| compound | symmetry | method | volume [Å³ per atom] |
|---|---|---|---|
| Al5GaN6 | P3m1 | DFT-LDA | 10.4 |